Calculations on neutral interstitial arsenic (As_i) in gallium aluminum arsenide GaAl5As6 [P2, monoclinic] (24-atom cell, from the pure elements) with PET-MAD-S 1.6+D3(BJ) (machine-learned potential) yield a formation energy of 3.52 eV.
With GAM, we obtain for a neutral vacant tin site (VSn) (site 2 of 4) in Sn4S3Se2Te3 [P3m1, trigonal] (36-atom cell, from the pure elements) (remark: doubtful: it includes the strain energy of another functional's geometry) a formation energy of -0.92 eV.
With HSE06, we obtain for a neutral zinc antisite on the tin site (ZnSn) (site 2 of 2) in cadmium zinc tin oxide Cd3ZnSn2O8 [Pm, monoclinic] (28-atom cell, from the pure elements) (remark: doubtful: it includes the strain energy of another functional's geometry) a formation energy of 5.51 eV.
Calculations on a neutral selenium antisite on the lead site (SePb) in lanthanum lead selenide La5Pb3Se [P63/mcm, hexagonal] (36-atom cell, from the pure elements) with r2SCAN yield a formation energy of -1.48 eV.
Calculations on neutral interstitial potassium (K_i) in TiKPSe5 [P-1, triclinic] (32-atom cell, from the pure elements) with r2SCAN yield a formation energy of -1.69 eV.
With SG4, we obtain for a neutral vacant nitrogen site (VN) in Hf4BN3 [Pm-3m, cubic] (32-atom cell, from the pure elements) a formation energy of 3.71 eV.
With PET-OMat-S (machine-learned potential), we obtain for neutral interstitial aluminum (Al_i) in Al2Ga4PAs5 [P1, triclinic] (24-atom cell, from the pure elements) a formation energy of 2.20 eV.
With r2SCAN, we obtain for a neutral gallium antisite on the gold site (GaAu) (5-fold site) in Ba-Au-Ag-Ga compound Ba2Au3AgGa4 [P-4m2, tetragonal] (30-atom cell, from the pure elements) a formation energy of 0.31 eV.
Calculations on a neutral S vacancy (site 1 of 3) in NbW3S6Se2 [P-6m2] (36-atom cell, from the pure elements) with HSE06 (remark: doubtful: it includes the strain energy of another functional's geometry) yield a formation energy of 3.55 eV.
With HSE06, we obtain for a neutral vacant arsenic site (VAs) (site 2 of 2) in ordered InP0.25As0.75 [R-3m, rhombohedral] (32-atom cell, from the pure elements) (remark: doubtful: it includes the strain energy of another functional's geometry) a formation energy of -0.17 eV.
With PET-MAD-S 1.6+D3(BJ) (machine-learned potential), we obtain for a neutral vacant germanium site (VGe) in Ba2GeO2Te2 [P21/m, monoclinic] (28-atom cell, from the pure elements) a formation energy of 4.63 eV.
With r2SCAN+rVV10, we obtain for a neutral vacant tantalum site (VTa) in TaPO5 [P4/nmm, tetragonal] (28-atom cell, from the pure elements) a formation energy of 20.52 eV.
Calculations on a neutral aluminum antisite on the gallium site (AlGa) in AlGaPSb [P-4m2, tetragonal] (32-atom cell, from the pure elements) with HSE06 (remark: doubtful: it includes the strain energy of another functional's geometry) yield a formation energy of -0.26 eV.
Calculations on a neutral H interstitial in CdZn2O3 [Cc] (36-atom cell, from the pure elements) with HSE06 (remark: doubtful: it includes the strain energy of another functional's geometry) yield a formation energy of 0.63 eV.
Calculations on a neutral In vacancy (6-fold site) in BaIn4Sb2 [C2/m] (28-atom cell, from the pure elements) with r2SCAN (remark: doubtful: it includes the strain energy of another functional's geometry) yield a formation energy of 0.38 eV.
Calculations on a neutral antimony antisite on the phosphorus site (SbP) in antimony phosphide [P-1, triclinic] (36-atom cell, P-rich) with r2SCAN+D3(BJ) (remark: doubtful: the cells may differ in a second way, such as a distortion that only some of them made, so their differences needn't come from the stated change) yield a formation energy of 0.22 eV.
Calculations on a neutral N-on-C antisite (next to 3 Hf and 3 V) in Hf5VC2N4 [P3m1] (48-atom cell, from the pure elements) with r2SCAN+D3(BJ)-ATM (remark: doubtful: it includes the strain energy of another functional's geometry) yield a formation energy of -2.04 eV.
With TM, we obtain for a neutral O vacancy (site 2 of 3) in Mn4SnO8 [C2/m] (26-atom cell, from the pure elements) (remark: not the ground state; doubtful: it includes the strain energy of another functional's geometry) a formation energy of 4.23 eV.
Calculations on a neutral Se vacancy (site 1 of 5) in NbW3S3Se5 [Pm] (24-atom cell, from the pure elements) with vdW-DF2 (remark: doubtful: it includes the strain energy of another functional's geometry) yield a formation energy of 1.21 eV.
With rev-vdW-DF2, we obtain for a neutral palladium antisite on the gold site (PdAu) (next to 4 Au and 8 Pd) in Pd-Au compound Pd3Au4 [Immm, orthorhombic] (35-atom cell, Au-rich) (remark: doubtful: it includes the strain energy of another functional's geometry) a formation energy of 0.41 eV.
With rVV10, we obtain for a neutral vacant sulfur site (VS) (site 5 of 7) in Mo3TiS7Te [P3m1, trigonal] (36-atom cell, from the pure elements) a formation energy of 3.13 eV.
Calculations on neutral boron in an interstitial position (B_i) in Nb2Hf2CN3 [P2/m, monoclinic] (32-atom cell, from the pure elements) with PBEsol yield a formation energy of 3.14 eV.
Calculations on a neutral W vacancy in WMo3Ge5Si3 [P4mm] (48-atom cell, from the pure elements) with r2SCAN-L (remark: doubtful: it includes the strain energy of another functional's geometry) yield a formation energy of 2.52 eV.
With HSE06, we obtain for a neutral carbon antisite on the sulfur site (CS) (site 2 of 2) in Y8CSe3S4 [R-3m, rhombohedral] (32-atom cell, from the pure elements) (remark: doubtful: it includes the strain energy of another functional's geometry) a formation energy of 2.60 eV.
With optB86b-vdW, we obtain for a neutral vacant hafnium site (VHf) (11-fold site) in hafnium copper arsenide Hf6CuAs2 [P31m, trigonal] (27-atom cell, from the pure elements) (remark: doubtful: it includes the strain energy of another functional's geometry) a formation energy of 2.99 eV.
With PBEsol, we obtain for a neutral indium antisite on the titanium site (InTi) in Ti-In compound Ti3In [Pm-3n, cubic] (32-atom cell, Ti-rich) a formation energy of 1.13 eV.
With r2SCAN+SOC, we obtain for a neutral vacant chlorine site (VCl) (site 2 of 2) in technetium trichloride [C2/m, monoclinic] (32-atom cell, Cl-rich) (remark: doubtful: it includes the strain energy of another functional's geometry) a formation energy of 2.81 eV.
Calculations on a neutral vacant iridium site (VIr) in Y-Ir-Ni-Al compound Y2IrNiAl [Imm2, orthorhombic] (30-atom cell, from the pure elements) with r2SCAN yield a formation energy of 2.71 eV.
With vdW-DF2, we obtain for neutral boron in an interstitial position (B_i) in laitakarite (Bi4Se2S) (28-atom cell, from the pure elements) (remark: doubtful: it includes the strain energy of another functional's geometry) a formation energy of 2.97 eV.
Calculations on a neutral copper antisite on the titanium site (CuTi) (next to 4 Cu and 8 Ti) in Ti-Cu compound Ti3Cu [P4/mmm, tetragonal] (32-atom cell, Cu-rich) with PET-OMAD-S (machine-learned potential) yield a formation energy of 0.08 eV.
Calculations on neutral interstitial arsenic (As_i) in In2NAs [P1, triclinic] (24-atom cell, from the pure elements) with vdW-DF2 (remark: doubtful: it includes the strain energy of another functional's geometry) yield a formation energy of 3.50 eV.
Calculations on a neutral vacant gallium site (VGa) (next to 4 Sb) in Ga2In5AsSb6 [Cm, monoclinic] (42-atom cell, from the pure elements) with MACE-MPA-0 (machine-learned potential) yield a formation energy of 1.59 eV.